Compound & Space group & Case & Theory & Remark & Result \\
\hline
H–Si(100)(2×1) with one Si–H bond per dimer atom & - & band of the antisymmetric C-H stretch of CH3 bonded to Si (6 modes per cell) at the reacting site after the step Si-H* + SiMe3Cl → Si-SiMe3* + HCl, cell covering 1.2 square nanometres & r²SCAN+rVV10 & the product may have lower forms & ω$_{harm}$ (intensity-weighted mean) 3098 cm⁻¹; Morse-corrected vibrational frequency 2970 cm⁻¹; harmonic vibrational frequency upon H-to-D isotopic substitution 2291 cm⁻¹ \\
alpha-quartz SiO2 & P3221 & interstitial H next to interstitial O, charge +1, C1 symmetry, local vibrational mode: the 3rd highest of 3, mainly a stretch of O-O, in a phonon gap & RPBE at r²SCAN's lattice & its lab check passed, but had no case like this; may lie within the host's longitudinal optical band & harmonic wavenumber ν̃ 868 cm⁻¹ \\
gaseous SeBr2⁻ & - & doublet, anion of: selenium dibromide & ωB97X-D3(BJ) & - & mode 1 harmonic frequency (3 modes sorted low to high) 57 cm⁻¹; mode 2 harmonic frequency (3 modes sorted low to high) 158 cm⁻¹; mode 3 harmonic frequency (3 modes sorted low to high) 186 cm⁻¹ \\
2H-MoS2 & P63/mmc & Cl on S's site next to interstitial H, 2H polytype, at the measured lattice, charge 0, Cs symmetry, local vibrational mode: the highest of 5, mainly a stretch of Mo-H & DFT (PBEsol) & - & harmonic wavenumber ν̃ 2037 cm⁻¹ \\